A Ga atom (neighbours O at 1.88, 1.95, 1.99 and 1.99 Å; H at 1.68 Å; nearest metal Ga at 2.80 Å; 1.68 Å from the defect) at an O vacancy holding one H (charge -1; as H on metal; the missing O was bonded to 1 In, 1 Ga and 2 Zn; nearest metals Ga at 1.9 Å, In at 2.2 Å, Zn at 2.2 Å, Zn at 2.7 Å and Zn at 3.6 Å) in amorphous InGaZnO4 generated with a cooling rate of 270 K/ps was studied in HSE06 on r2SCAN geometries (remark: such values missed their lab check; a learned potential made the glass; it may ionize in a larger cell; metals trap two of the electrons, and in HSE06 such forms are almost never as stable as charge +1; the sign means little, as η is near 1), where its quadrupole coupling C_Q of ⁷¹Ga equals -7.9 MHz and its field-gradient asymmetry η equals 0.96.
Within r2SCAN on r2SCAN+rVV10 geometries, the reaction Si-H + H2 → Si-H + H2 of one molecule with one Si-H bond in hydrogenated amorphous silicon carbon nitride (SiCN:H) with 39 at.% H (model composition Si36N22C28H54) (at a 1.48 Å scissile bond chosen as representative, where the attacked silicon has 1 H, 1 N and 2 C ligands and the leaving hydrogen binds 1 Si) (remark: the same calculation in r2SCAN+rVV10 missed its lab check on reaction energies; the glass is a bond-switching model; an exchange, so it measures only a rearrangement of the glass) is found to have a reaction energy (from the free gas and the empty glass, with the by-product removed to the gas, negative if favourable) of 0.00 eV.
Within r²SCAN, a substitutional beryllium impurity at the hafnium site in monoclinic hafnium oxide (net magnetization 1 μB (q = -1), 0 μB (q = -2)) (remark: it has rearranged away from the named sites; one charge is never the lowest (negative U); the host also self-traps holes; from an extrapolated curve; such barriers missed their lab check, and real ones can be far lower) is found to have a classical capture barrier from the configuration-coordinate curves (hole capture at charge -2) of 0.12 eV and a Marcus capture barrier (hole capture at charge -2) of 0.14 eV.
Within r2SCAN+rVV10, Y-doped, O-deficient tetragonal Hf0.5Zr0.5O2 (P42/nmc) with Y on 6.25% of cation sites and compensating vacancies on 1.56% of O sites (on a (111) polar-phase template at -1% epitaxial strain, in its own energetically favored orientation, one Hf15Zr15Y2O63 quasirandom configuration) is found to have a volume per cation site of 33.42 Å³ and a mean in-plane stress (positive if tensile) of -1.3 GPa.